Calculations on InGa2F9 [P321] with DFT (r2SCAN) yield an electron density of states mass of 0.52 m_e, an effective density of conduction states at 300 K of 9.5e+18 per cm³, a distance to the next conduction band of 3.37 eV, a hole mass of 7.2 m_e, a hole density of states mass of 10 m_e and an effective density of valence states at 300 K of 8e+20 per cm³.